[HSE06 on r²SCAN+rVV10 geometries] unsupported (001) nanosheet comprising 4 cationic layers of orthorhombic Pca21-HfO2, polar axis c, with 2 H2O taken up on each face and 1 × (H⁺ taken off on the positive face and H⁺ added on the negative face) per 26 Å² cell (remark: not checked against measurements; sensitive to the arrangement of H; the k-mesh can miss a band edge): IE (positive polar face) = 6.78 eV, E_vac − E_VBM at the negative polar surface = 6.14 eV, electron affinity E_vac − EC on the side with positive bound polarization charge = 1.30 eV, electron affinity E_vac − EC on the side with negative bound polarization charge = 0.67 eV, calculated bandgap energy (counting any surface states) = 5.47 eV
[one-shot HSE06 on r²SCAN+rVV10 orbitals and geometries] unsupported (100) nanosheet comprising 8 cationic layers of orthorhombic Pca21-ZrO2, polar axis c, bare (remark: not checked against measurements; the k-mesh can miss a band edge): two-surface average ionization energy (IE) = 8.34 eV, electron affinity χ (two-surface average) = 3.12 eV, calculated bandgap energy (counting any surface states) = 5.22 eV
[r²SCAN+rVV10] free-standing rutile (P42/mnm) GeO2(100) slab with 2 cation layers, bare (remark: not checked against measurements; the film left that phase as it relaxed, and what it became depends on the search; the k-mesh can miss a band edge): two-surface average ionization energy (IE) = 8.25 eV, electron affinity χ (two-surface average) = 4.44 eV, calculated bandgap energy (counting any surface states) = 3.82 eV
[r²SCAN+rVV10] a free-standing (0001) film of 7 cation layers cut from α (corundum, R-3c) Al2O3, indexed on a 4.8 × 4.8 × 13.0 Å cell, 2×2 cell, bare, doped with 1 Y for Al per 78 Å² cell, dopants in the outermost cation layer (remark: not checked against measurements; the k-mesh can miss a band edge): ionisation energy at the face closer to the dopants = 5.15 eV, ionisation energy of the far face = 6.52 eV, electron affinity (EA) at the face closest to the dopants = 0.98 eV, χ (surface far from the dopants) = 2.35 eV, calculated bandgap energy (counting any surface states) = 4.17 eV
[r²SCAN+rVV10] free-standing (101) slab of tetragonal (P42/nmc) Hf0.5Zr0.5O2 with 5 cation layers, indexed on a 3.6 × 3.6 × 5.2 Å cell, Hf and Zr in alternate planes, with 6 H2O taken up on each face per 45 Å² cell (remark: the same calculation in HSE06 missed its lab check; some molecules are loosely bound and turn easily; sensitive to the arrangement of H; the k-mesh can miss a band edge): E_vac − E_VBM(bulk) on the side with the higher vacuum level = 5.77 eV, IE from the bulk valence band edge (lower-E_vac face) = 5.70 eV
[one-shot HSE06 on r²SCAN+rVV10 orbitals and geometries] free-standing rutile (P42/mnm) TiO2(110) slab with 4 cation layers, 2×1 cell, with 5 H2O taken up on each face per 38 Å² cell (remark: this method missed its lab check; some molecules are loosely bound and turn easily; sensitive to the arrangement of H; the k-mesh can miss a band edge): ionization energy from the bulk VBM averaged over both surfaces = 7.32 eV
[r²SCAN+rVV10] free-standing wurtzite (P6_3mc) ZnO(0001) slab with 2 cation layers, 2×2 cell, with 1 × (O²⁻ added on the positive face and O²⁻ taken off on the negative face) per 36 Å² cell, faces named by its polarization as cut (remark: not checked against measurements; the film left that phase as it relaxed, and what it became depends on the search; the phase may yet survive in DFT; the k-mesh can miss a band edge): IE (positive polar face) = 5.46 eV, E_vac − E_VBM at the negative polar surface = 5.46 eV, electron affinity E_vac − EC on the side with positive bound polarization charge = 3.64 eV, electron affinity E_vac − EC on the side with negative bound polarization charge = 3.65 eV, calculated bandgap energy (counting any surface states) = 1.82 eV
[r²SCAN+rVV10] isolated MgO(100) slab of 8 cation planes built from the B1 (Fm-3m) phase, 2×2 cell, with 4 H2O taken up on each face per 35 Å² cell (remark: not checked against measurements; sensitive to the arrangement of H; the k-mesh can miss a band edge): two-surface average ionization energy (IE) = 4.99 eV, electron affinity χ (two-surface average) = 1.05 eV, calculated bandgap energy (counting any surface states) = 3.94 eV
[r²SCAN+rVV10] a free-standing (0001) film of 6 cation layers cut from wurtzite (P63mc) AlN, 2×2 cell, with 3 × (F⁻ added on the positive face and H⁺ added on the negative face) per 33 Å² cell (remark: not checked against measurements; sensitive to the arrangement of H; the k-mesh can miss a band edge): IE (positive polar face) = 9.29 eV, E_vac − E_VBM at the negative polar surface = 3.91 eV, electron affinity E_vac − EC on the side with positive bound polarization charge = 6.16 eV, electron affinity E_vac − EC on the side with negative bound polarization charge = 0.79 eV, calculated bandgap energy (counting any surface states) = 3.12 eV
[one-shot HSE06 on r²SCAN+rVV10 orbitals and geometries] free-standing wurtzite (P6_3mc) GaN(0001) slab with 2 cation layers, 2×2 cell, with 3 × (OH⁻ added on the positive face and H⁺ added on the negative face) per 35 Å² cell (remark: this method missed its lab check; sensitive to the arrangement of H; the k-mesh can miss a band edge): ionisation energy from the bulk band edge (polarisation's positive face) = 7.36 eV, E_vac − E_VBM(bulk) at the negative polar surface = 5.03 eV